Computed values

PBEsol gives Y2IrSi2 in C2/m a density of states within about 0.2 eV of the Fermi level of 0.646 states/eV per atom, a shear modulus (Hill average) of 74.67 GPa, a Young's modulus (Hill average) of 185.7 GPa, a Poisson's ratio (Hill average) of 0.243, a longitudinal speed of sound in a polycrystal of 5.449 km/s and a transverse speed of sound in a polycrystal of 3.174 km/s.

WC gives a LiPdH(110) slab in P4/mmm (d_slab = 3.9 Å) a density of states within about 0.2 eV of the Fermi level of 0.135 states/eV per atom.

HSE06 gives a film, in (11-20) orientation, of Zr2WVC4 (around 8 angstroms thick, outermost zirconium swapped out for niobium) (remark: doubtful: the cells may differ in a second way, such as a distortion that only some of them made, so their differences needn't come from the stated change) a density of states within about 0.2 eV of the Fermi level of 0.318 states/eV per atom.

PBEsol predicts that the (100) surface of Ni7Ge2Si in I4/mmm (7.2 Å film) has a density of states within about 0.2 eV of the Fermi level of 0.757 states/eV per atom.

PBEsol gives a La8AuZn2(110) slab in C2/m (d_slab = 10.0 Å) a density of states within about 0.2 eV of the Fermi level of 1.340 states/eV per atom.

SCAN+rVV10 predicts that HfNb2Sn in P2_1/m has a density of states within about 0.2 eV of the Fermi level of 0.788 states/eV per atom.

r2SCAN+rVV10 gives the (110) surface of Ta4Ir5Zn in P4/mmm (8.1 Å film) a density of states within about 0.2 eV of the Fermi level of 0.710 states/eV per atom.

vdW-DF-cx gives a W7Ni6(10-11) slab in R-3m (d_slab = 12.2 Å) a density of states within about 0.2 eV of the Fermi level of 1.015 states/eV per atom.

HISS predicts that a fcc RuH(110) slab (d_slab = 8.4 Å) has a density of states within about 0.2 eV of the Fermi level of 0.350 states/eV per atom.

r2SCAN predicts that YRhBi2 in P4/nmm has a density of states within about 0.2 eV of the Fermi level of 0.656 states/eV per atom.

HSE06 predicts that a TiW3(0001) slab in R-3m (d_slab = 4.6 Å) has a density of states within about 0.2 eV of the Fermi level of 1.024 states/eV per atom.

r2SCAN predicts that a (101) film of Lu2BiO2 (about 7 Å thick (on the ordered crystal's own axes), with Sc for the outermost Lu) has a density of states within about 0.2 eV of the Fermi level of 0.212 states/eV per atom.

PBEsol predicts that a Pt5PdZn4(101) slab in P4/mmm (d_slab = 11.1 Å) has a density of states within about 0.2 eV of the Fermi level of 0.504 states/eV per atom.

mBEEF gives a Sc2Au2Zn3(100) slab in C2/m (d_slab = 4.4 Å) a density of states within about 0.2 eV of the Fermi level of 0.704 states/eV per atom.

r2SCAN predicts that a film, in (11-20) orientation, of TiZnGa (around 8 angstroms thick, outermost gallium swapped out for indium) has a density of states within about 0.2 eV of the Fermi level of 0.567 states/eV per atom.

rev-vdW-DF2 predicts that Ta5W4Mo in P4/mmm has a density of states within about 0.2 eV of the Fermi level of 0.703 states/eV per atom.

r2SCAN gives the (100) surface of NbW2Mo4 in I4mm (4.7 Å film) a density of states within about 0.2 eV of the Fermi level of 1.284 states/eV per atom.

PBEsol predicts that a Ta4TiC5(010) slab in Immm (d_slab = 8.8 Å) has a density of states within about 0.2 eV of the Fermi level of 0.313 states/eV per atom.

HSE06 gives a Pt5NiGeSi2(010) slab in Amm2 (d_slab = 17.3 Å) a density of states within about 0.2 eV of the Fermi level of 0.149 states/eV per atom.

r2SCAN predicts that a Nb6WMo5(001) slab in Immm (d_slab = 13.6 Å) has a density of states within about 0.2 eV of the Fermi level of 0.833 states/eV per atom.

optB88-vdW gives a (0001) film of Fe2Co3 (about 8 Å thick ({111} on the underlying cubic axes), with Ni for the outermost Co) a density of states within about 0.2 eV of the Fermi level of 0.933 states/eV per atom, a spin polarisation near the Fermi level of -71.08 % and a largest spin moment on one atom of 2.820 μB.

HSE06 predicts that a (001) film of Fe4Co3 (about 10 Å thick ({100} on the underlying cubic axes), with Mn for the outermost Fe) has a density of states within about 0.2 eV of the Fermi level of 0.126 states/eV per atom, a spin polarisation near the Fermi level of 76.99 % and a largest spin moment on one atom of 4.002 μB.

HSE06 predicts that Sc2TiRu3Si3 in Amm2 has a density of states within about 0.2 eV of the Fermi level of 0.203 states/eV per atom.

HSE06 predicts that the (110) surface of CaMgYZn in F-43m (10.4 Å film) has a density of states within about 0.2 eV of the Fermi level of 0.602 states/eV per atom.